DFT results

Crystal  Symmetry  System  expt.  Theory  Remark  Result
IrMn intermetallic  No. 123  +1.2% biaxial strain in the (001) plane  -  SCAN  -  density of states within about 0.4 eV of the Fermi level 0.992 states/eV per atom; largest spin moment on one atom 3.047 μB; energy relative to the unstrained cell 3.754 meV/atom; mean in-plane stress, positive in tension 3.944 GPa
manganous sulfide  No. 194  -  -  WC  doubtful  density of states within about 0.2 eV of the Fermi level 0.080 states/eV per atom
BN  F-43m  +1.5% biaxial strain in the (111) plane  unstrained BN (cubic, F-43m): band gap = 6.1 eV (single crystal, indirect, absorption onset, reflectance and transmittance)  B3LYP  -  calculated band gap 6.47 eV
diantimony tritelluride  No. 62  +2.4% uniaxial strain along [001], other dimensions held  unstrained Sb2Te3 (R-3m): band gap = 0.3 eV (300 K)  HSE06@PBE  -  calculated band gap 0.77 eV
L12 MnZn3  -  -  MnZn3 (α): ordered moment = 2.5 μB (for Mn, neutron diffraction)  DFT-LDA  not the ground state  density of states within about 0.2 eV of the Fermi level 0.462 states/eV per atom; mean Fermi velocity 4.022 10⁵ m/s; spin polarisation near the Fermi level 13.84 %; largest spin moment on one atom 1.828 μB
chromium(III) nitride  No. 194  on the lattice of MoN  -  PBE+SOC  doubtful  density of states within about 0.2 eV of the Fermi level 0.888 states/eV per atom
ordered Sc0.5In0.5N  No. 166  -2.4% biaxial strain in the (0001) plane  -  PET-OMat-S (machine-learned potential)  -  volume 11.9 Å³/atom
Mn2SbNbO7  No. 46  -  -  PBE+U  -  energy of formation -2.27 eV/atom
TiC2O6  No. 21  -  -  optB88-vdW  -  mean electron mass 2.02 m_e
Ga4In2N3Sb3  No. 8  -  -  r²SCAN  -  mean distance from the In site to its first shell of neighbours 2.189 Å
CdCoTi2O6  Pmc21  -  -  r²SCAN  -  largest spin moment on one atom 2.670 μB
CuRuIrNi  F-43m  -  -  PET-OMat-S (machine-learned potential)  -  elastic constant C11 150.6 GPa; elastic constant C12 275.4 GPa; elastic constant C44 106.8 GPa
NiW  P4/mmm  -  -  GGA-PBE  -  density of states within about 0.2 eV of the Fermi level 0.960 states/eV per atom
Li2PbMgP2O8  No. 147  -1.6% uniaxial strain along [11-20]  -  DFT-LDA  doubtful  mean electron mass 0.73 m_e
Ta2Nb2C3Si  No. 160  -0.75% uniaxial strain along [0001]  -  DFT-LDA  -  volume 12.3 Å³/atom
BaAlGaO3F2  No. 190  -  -  PBE0@PBE  -  calculated band gap 6.83 eV